Computed values

formula, space group, case, theory, remark, result, observed
SiC, "F-43m, cubic", "Ga on Si's site at the antiphase boundary on (110), with an in-plane translation away from the ideal structure, q = -1", r2SCAN, not checked against measurements; the reference site may not be converged, "segregation energy (on the site nearest the fault plane, negative if bound) 0.159 eV; segregation energy (on the lowest site near the fault, negative if bound) -0.076 eV", -
pristine Mo(110), -, "reaction [C4H10O3P]* + Mo(CO)6 → [C4H10O3P]Mo(CO)5* + CO at a full inhibitor layer of butylphosphonic acid (bound by BuPO3H2 → PC4H10O3* + ½ H2; 5.9 per nm²), simulation cell cross-section 1.54 nm²", optB88-vdW//r²SCAN+rVV10, "not checked against measurements; from a constrained structure, not a true saddle; its electronic state is in doubt", activation barrier (from the adsorbed state) 6.12 eV, -
pristine Cu(111), -, "reaction [C5H4N]* + HfCp(NMe2)3 → NMe2* + [C5H4N]Hf(C5H5)(NMe2)2* (HfCp(NMe2)3 = (cyclopentadienyl)tris(dimethylamido)hafnium) at a full inhibitor layer of pyridine (bound by pyridine → C5H4N* + ½ H2; 4.7 per nm²), supercell area 1.48 nm², p_gas = 10 Pa", transition-state theory on optB88-vdW//r²SCAN+rVV10, "not checked against measurements; from a constrained structure, not a true saddle; the final products' energy is unknown; with estimated vibrations", "log10 of the net rate per site in s⁻¹, ignoring competing reactions (150 °C) -56.9; log10 of the net rate per site in s⁻¹, ignoring competing reactions (250 °C) -46.5; log10 of the net rate per site in s⁻¹, ignoring competing reactions (350 °C) -39.4", -
graphite (0001), -, "one impact of a neutral 30 eV Ar atom, incident along the normal, aimed at a point 0.1 Å from the highest C atom, on a line that passes 0.10 Å from C at the top and 1.36 Å from C at the top, slab at 0 K, depths below the host's highest atom, negative above it", r²SCAN molecular dynamics, "one trajectory, not a mean", distance from the projectile to its nearest atom (at 1.1 fs) 3.42 Å; distance from the projectile to its nearest atom (at 6.5 fs) 2.77 Å; distance from the projectile to its nearest atom (at 12 fs) 2.14 Å; distance from the projectile to its nearest atom (at 17.9 fs) 1.62 Å; distance from the projectile to its nearest atom (at 22.5 fs) 1.45 Å; distance from the projectile to its nearest atom (at 29.4 fs) 1.66 Å, -
an O vacancy holding two H in amorphous InGaZnO4 (cooled at 270 K/ps), -, "Fermi level at the conduction band minimum, against ½O2 and ½H2", HISS, a learned potential made the glass; not checked against measurements, standard deviation over sites of the formation energy (charge +2) 0.61 eV; standard deviation over sites of the formation energy (charge 0) 0.81 eV, -
gas-phase dissociation tBuCl → CH3CCl(CH2)CH3 + H, -, parent molecule: tert-butyl chloride, r²SCAN-D4//ωB97X-D3(BJ), not checked against measurements, bond dissociation energy at 0 K 4.06 eV, -
Si-doped polar orthorhombic HfO2 (Pca2₁) with Si on 6.25% of cation sites, -, "(001) film with εxx = εyy = +1% in the film plane, one Hf30Si2O64 SQS supercell, all polar units switched together via the tetragonal phase", HSE06 on r²SCAN+rVV10 geometries, not checked against measurements; the polar phase is strongly distorted; the tetragonal structure is distorted, switching barrier 25.6 meV per formula unit, -
P(OMe)3 adsorbed on α-cristobalite SiO2(101) with 4.9 single silanols per nm², -, "molecular adsorbate, areal density 0.61 nm⁻²", RPBE-D3//r²SCAN+rVV10, the same calculation in r2SCAN+rVV10 missed its lab check, adsorption energy (negative if bound) -0.74 eV, -
gas-phase dissociative electron attachment e⁻ + W(OMe) → W⁻ + OCH3, -, -, PBE0-D3(BJ)//ωB97X-D3(BJ), "not checked against measurements; includes a large, rough spin-orbit shift; a ground state's spin is unsure", thermochemical threshold energy at 0 K 2.79 eV, -
polar orthorhombic (Pca21) ZrO2, -, "(001) film, -1% biaxial strain, homogeneous switching via the tetragonal phase", PBEsol, the same calculation in r2SCAN+rVV10 missed its lab check; real films switch at far lower fields, intrinsic coercive field from the path's steepest slope (forward) 11.0 MV/cm; intrinsic coercive field from the path's steepest slope (backward) 10.8 MV/cm, -
second transition state in the aqueous cleavage of the Si-C bond of Si(OH)3-CH2SiH3 (a cluster model of SiC or SiCO) by HF, -, "2 further explicit waters, etchant at 1 mol/L, dissociative path; at this point: Si-F forms and 2 H transfers", B3LYP-D4/C-PCM, -, Si-C distance (bond to the leaving group) 3.751 Å; magnitude of the imaginary frequency 112 cm-1; Si-F distance (forming bond) 2.703 Å; angle between the forming bond and the bond to the leaving group 139 degrees, -
180° DW on (11-20) in wurtzite-type ZnSe, -, "armchair-type inversion domain boundary, (0001) biaxial strain -3%", PBEsol, not checked against measurements, wall energy 201.3 mJ/m²; barrier for the whole wall to move one step 154.6 mJ/m²; change in polarization across the wall 125.8 μC/cm², -
diamond cubic Si, "Fd-3m, cubic", iridium at a substitutional site, HSE06, "spin-orbit coupling matters here, and is left out; less sure for a partly filled d or f shell", transition level above valence band (+1/0) 0.55 eV; transition level below conduction band (+1/0) 0.59 eV, "Si (Fd-3m): defect level below the conduction band 0.62 eV (for Ir, donor, substitutional, DLTS)"
gas-phase reaction SnH3(OMe) → SnH4 + HCHO, -, -, transition-state theory on CCSD(T)//PBE0-D3(BJ), not checked against measurements, log10 of the high-pressure rate constant in s⁻¹ (200 °C) -13.0; log10 of the high-pressure rate constant in s⁻¹ (300 °C) -8.5; log10 of the high-pressure rate constant in s⁻¹ (400 °C) -5.3, -
zincblende GeSi, "F-43m, cubic", calcium-for-germanium substitution, HSE06, not converged with the cell's size; a charge may not be stable, zero phonon line (hole capture at charge -2) 0.57 eV, -
gas-phase reaction WO2Cl2 + SiH4 → WO2HCl + SiH3Cl, -, -, ωB97M(2)//PBE0-D3(BJ), not checked against measurements, reaction enthalpy at 298 K 44.4 kJ/mol, -
Ga_Mo defect 1.1 Å beneath the Si-terminated surface of tetragonal MoSi2(112), -, Ga displaced from the lattice site after relaxation, r²SCAN+rVV10 on rescaled rev-vdW-DF2 geometries, the same calculation in rev-vdW-DF2 missed its lab check on pure metals, "substitution energy (Ga taken from gaseous GaH3 minus 3/2 H2, Mo returned to solid Mo) 1.49 eV; segregation energy (from the like site 5.0 Å deep, negative if this site is favored) -1.05 eV", -
polar Pca2₁ HfO2 containing Mn on 6.25% of cation sites together with compensating O-site vacancies on 3.12% of O sites, -, "zero stress, single Hf30Mn2O62 SQS, single domain, axis 1 ∥ long axis, axis 3 ∥ P (fluorite reference)", LDA, not checked against measurements, piezoelectric constant e33 -1.28 C/m²; piezoelectric constant e31 -1.12 C/m²; piezoelectric constant e32 -1.33 C/m²; piezoelectric constant e15 -0.13 C/m²; piezoelectric constant e24 0.60 C/m², -
"supported Sb_4 cluster on bare TiN(111), Ti-terminated", -, "best structure from the search, no reaction with the substrate", r²SCAN+rVV10, this method missed its lab check; the program warned about an electronic state; the slab's magnetism may be an artefact, binding energy per atom against isolated adatoms (positive if bound) 0.02 eV; energy to detach one atom as an isolated adatom 0.03 eV; binding energy per atom against free atoms (positive if bound) 4.85 eV; energy to split into adsorbed clusters of 2 and 2 atoms 0.07 eV, -
H-Ge(110) surface with each top Ge atom singly terminated, -, "etch step (*Ge)(*GeH)GeF2 + HF(g) + H2O(g) → (*Ge)GeF3 + *GeH2 + H2O(g) (HF breaking the Ge-Ge chain bond, with H2O as the proton's relay; once the site has reacted with 1 HF), supercell cross-section 1.36 nm²", HSE06-D3(BJ)//r²SCAN+rVV10, r2SCAN+rVV10 missed its lab check on barriers, activation barrier (from the adsorbed state) 1.82 eV; transition-state energy (relative to the separated reactants) 0.94 eV; reverse barrier (from the adsorbed products) 0.99 eV, -
second intermediate in the aqueous cleavage of the Hf-O bond of Hf(OH)3-OTi(OH)3 (a cluster model of doped or mixed HfO2) by HF, -, "3 further explicit waters, etchant at 1 mol/L, a path on which the metal first binds the new group; at this point: with the bond whole and a new group other than water on the metal", B3LYP-D4/C-PCM, -, Hf-O distance (bond to the leaving group) 2.221 Å; Hf-F distance (new bond) 1.993 Å; angle between the new bond and the bond to the leaving group 166 degrees, -
F at the Mo(001)/TiN(001) coincidence interface, -, "0.79 nm² of interface per solute atom, surface cell ratio 8:9, relative rotation 45°, residual TiN strain -0.7% / -0.7%", PBEsol, "the same calculation in r2SCAN missed its lab check; an idealized interface, with no sites tried inside the TiN", Rice-Wang change in the work of separation per solute atom (negative if embrittling) (solute on the TiN fracture surface) -1.79 eV, -
EI fragmentation Al(CF3)Cl + e⁻ → [CF3]⁺ + AlCl + 2e⁻ (gas phase), -, -, CCSD(T)//ωB97X-D3(BJ), not checked against measurements, thermochemical threshold energy at 0 K 10.29 eV, -
a single Mo adatom on Ir(110), -, -, transition-state theory on RPBE with PBEsol's prefactor, the same calculation in r2SCAN+rVV10 missed its lab check on barriers, rate per path of hopping in the second easiest direction (25 °C) 9.3e-15 s⁻¹; rate per path of hopping in the second easiest direction (100 °C) 1.8e-09 s⁻¹; rate per path of hopping in the second easiest direction (250 °C) 0.0018 s⁻¹; rate per path of hopping in the second easiest direction (400 °C) 3.9 s⁻¹, -